Computed values

NaLiNi(PO4)F [P21/c, #14] was studied in r2SCAN+U, where its square root of the per-axis mean-square displacement (MSD) of Na at 298 K equals 0.120 Å, its square root of the per-axis mean-square displacement (MSD) of Li at 298 K equals 0.114 Å, its square root of the per-axis mean-square displacement (MSD) of Ni at 298 K equals 0.072 Å, its square root of the per-axis mean-square displacement (MSD) of P at 298 K equals 0.067 Å, its square root of the per-axis mean-square displacement (MSD) of O at 298 K equals 0.096 Å and its square root of the per-axis mean-square displacement (MSD) of F at 298 K equals 0.093 Å.
Within r2SCAN+rVV10, indium oxychloride [Pmmn, #59] is found to have a square root of the per-axis mean-square displacement (MSD) of In at 298 K of 0.088 Å, a square root of the per-axis mean-square displacement (MSD) of O at 298 K of 0.093 Å and a square root of the per-axis mean-square displacement (MSD) of Cl at 298 K of 0.139 Å.
Within r2SCAN+U+rVV10, MoCl3 [P-31c] is found to have a square root of the per-axis mean-square displacement (MSD) of Mo at 298 K of 0.112 Å and a square root of the per-axis mean-square displacement (MSD) of Cl at 298 K of 0.132 Å.
SrHgO2 [R-3m, #166] was studied in DFT (r2SCAN), where its square root of the per-axis mean-square displacement (MSD) of Sr at 298 K equals 0.110 Å, its square root of the per-axis mean-square displacement (MSD) of Hg at 298 K equals 0.118 Å and its square root of the per-axis mean-square displacement (MSD) of O at 298 K equals 0.123 Å.
Within r2SCAN+rVV10, Cs3LaI6 [P42/m, #84] is found to have a square root of the per-axis mean-square displacement (MSD) of Cs at 298 K of 0.206 Å, a square root of the per-axis mean-square displacement (MSD) of La at 298 K of 0.151 Å and a square root of the per-axis mean-square displacement (MSD) of I at 298 K of 0.209 Å.
NaAcPo2 [R-3m, #166] was studied in r2SCAN+rVV10, where its square root of the per-axis mean-square displacement (MSD) of Na at 298 K equals 0.175 Å, its square root of the per-axis mean-square displacement (MSD) of Ac at 298 K equals 0.119 Å and its square root of the per-axis mean-square displacement (MSD) of Po at 298 K equals 0.122 Å.
Within r2SCAN+U, MgNiFe4O8 [C2/m, #12] is found to have a square root of the per-axis mean-square displacement (MSD) of Mg at 298 K of 0.069 Å, a square root of the per-axis mean-square displacement (MSD) of Ni at 298 K of 0.064 Å, a square root of the per-axis mean-square displacement (MSD) of Fe at 298 K of 0.063 Å and a square root of the per-axis mean-square displacement (MSD) of O at 298 K of 0.070 Å.
Mg14CdZnO16 [Pmmm, #47] was studied in DFT (r2SCAN), where its square root of the per-axis mean-square displacement (MSD) of Mg at 298 K equals 0.066 Å, its square root of the per-axis mean-square displacement (MSD) of Cd at 298 K equals 0.059 Å, its square root of the per-axis mean-square displacement (MSD) of Zn at 298 K equals 0.068 Å and its square root of the per-axis mean-square displacement (MSD) of O at 298 K equals 0.066 Å.
Within DFT (r2SCAN), Hf3ZrO8 [P-1, #2] is found to have a square root of the per-axis mean-square displacement (MSD) of Hf at 298 K of 0.052 Å, a square root of the per-axis mean-square displacement (MSD) of Zr at 298 K of 0.053 Å and a square root of the per-axis mean-square displacement (MSD) of O at 298 K of 0.071 Å.
Within r2SCAN+rVV10, Cs2LiScCl6 [R-3m, #166] is found to have a square root of the per-axis mean-square displacement (MSD) of Cs at 298 K of 0.146 Å, a square root of the per-axis mean-square displacement (MSD) of Li at 298 K of 0.170 Å, a square root of the per-axis mean-square displacement (MSD) of Sc at 298 K of 0.111 Å and a square root of the per-axis mean-square displacement (MSD) of Cl at 298 K of 0.141 Å.
Within DFT (r2SCAN), Ba9Ge4O [I4/m] is found to have a square root of the per-axis mean-square displacement (MSD) of Ba at 298 K of 0.150 Å, a square root of the per-axis mean-square displacement (MSD) of Ge at 298 K of 0.127 Å and a square root of the per-axis mean-square displacement (MSD) of O at 298 K of 0.121 Å.
sulvanite copper niobium sulfide [P-43m, #215] was studied in DFT (r2SCAN), where its square root of the per-axis mean-square displacement (MSD) of Cu at 298 K equals 0.120 Å, its square root of the per-axis mean-square displacement (MSD) of Nb at 298 K equals 0.076 Å and its square root of the per-axis mean-square displacement (MSD) of S at 298 K equals 0.098 Å.